{"compound": "aqueous conversion of [Cu(C2H3N)(H2O)3]⁺ (distorted tetrahedral, singlet, ligand bound by 1 N) to [Cu(C2H3N)(H2O)2]⁺ (trigonal planar, singlet, ligand bound by 1 N)", "system": "balanced by liquid water; ligand, in any protonation state: acetonitrile", "method": "r2SCAN-D4/SMD//B3LYP-D4 with no outer waters", "remark": "not checked against measurements", "standard Gibbs energy change at 25 °C [kJ/mol]": -0.1}
{"compound": "the aqueous conversion of [SiO(H2SiO4)(H3SiO4)(OH)]²⁻ (tetrahedral, singlet, ligand bound by 2 O, protonated at O ×5) to [Si(H2SiO4)2(OH)2]²⁻ (tetrahedral, singlet, ligand bound by 2 O, protonated at O ×4)", "system": "balanced by liquid water; ligand, in any protonation state: silicate", "method": "ωB97M-V/SMD//B3LYP-D4 with 12 explicit outer waters and a learned potential's vibrations", "remark": "not checked against measurements; unsure by about 10 kJ/mol", "standard Gibbs energy change at 25 °C [kJ/mol]": 5.0}
{"compound": "aqueous conversion of [Mg(C6H4O2)(H2O)4] (octahedral, singlet, ligand bound by 2 phenolic O) to [Mg(C6H4O2)(H2O)3] (trigonal bipyramidal, singlet, ligand bound by 2 phenolic O)", "system": "balanced by liquid water; ligand, in any protonation state: catecholate", "method": "PBE0-D3(BJ)/SMD//B3LYP-D4 with no outer waters", "remark": "not checked against measurements", "standard Gibbs energy change at 25 °C [kJ/mol]": 3.5}
{"compound": "the aqueous conversion of [Bi(H2PO4)(OH)(H2O)4]⁺ (pentagonal pyramidal, singlet, ligand bound by 1 phosphoryl O, protonated at phosphoryl O ×2) to [Bi(H2PO4)(OH)(H2O)3]⁺ (square pyramidal, singlet, ligand bound by 1 phosphoryl O, protonated at phosphoryl O ×2)", "system": "balanced by liquid water; ligand, in any protonation state: phosphate", "method": "PBE0-D3(BJ)/SMD//B3LYP-D4 with no outer waters", "remark": "not checked against measurements", "standard Gibbs energy change at 25 °C [kJ/mol]": -2.9}
{"compound": "aqueous conversion of [Y(C3H2O4)(H2O)5]⁺ (capped trigonal prismatic, singlet, ligand bound by 2 carboxyl O) to [Y(C3H2O4)(H2O)8]⁺ (tricapped trigonal prismatic, singlet, ligand bound by 1 carboxyl O)", "system": "balanced by liquid water; ligand, in any protonation state: malonate", "method": "ωB97M-V/SMD//B3LYP-D4 with no outer waters", "remark": "not checked against measurements", "standard Gibbs energy change at 25 °C [kJ/mol]": 29.9}
{"compound": "aqueous conversion of [Bi(C2H6O7P2)(H2O)6]⁺ (dodecahedral, singlet, ligand bound by 2 phosphoryl O, protonated at alcohol O and phosphoryl O ×2) to [Bi(C2H6O7P2)(H2O)4]⁺ (octahedral, singlet, ligand bound by 2 phosphoryl O, protonated at alcohol O and phosphoryl O ×2)", "system": "balanced by liquid water; ligand, in any protonation state: 1-hydroxyethane-1,1-diphosphonate", "method": "LC-ωPBE-D3(BJ)/SMD//B3LYP-D4 with no outer waters", "remark": "not checked against measurements", "standard Gibbs energy change at 25 °C [kJ/mol]": -8.2}
{"compound": "the aqueous conversion of [Fe(NO3)(H2O)5]⁺ (octahedral, quintet, ligand bound by 1 O) to [Fe(NO3)(H2O)4]⁺ (octahedral, quintet, ligand bound by 2 O)", "system": "balanced by liquid water; ligand, in any protonation state: nitrate", "method": "r2SCAN-D4/SMD//B3LYP-D4 with no outer waters", "remark": "not checked against measurements", "standard Gibbs energy change at 25 °C [kJ/mol]": 8.4}
{"compound": "formation of singlet trigonal bipyramidal [CdCl(OH)(H2O)3] from singlet octahedral [CdCl(OH)(H2O)4] in aqueous solution", "system": "any H2O consumed or released counted as liquid water", "method": "ωB97M-V/SMD//B3LYP-D4 with 12 explicit outer waters and a learned potential's vibrations", "remark": "not checked against measurements; unsure by about 10 kJ/mol", "standard Gibbs energy change at 25 °C [kJ/mol]": 4.0}